Calculated properties

When indium yttrium aluminum nitride (InYAl$_4$N$_6$) (Cm) is calculated with DFT-PBEsol, the volume is 12 Å³ per atom. We ran GFN1-xTB (tight binding) on tin silicide (SnSi$_5$) (P3m1) (biaxial ε$_∥$ = -1.2%, (0001) plane) and found that its volume is 23 Å³ per atom.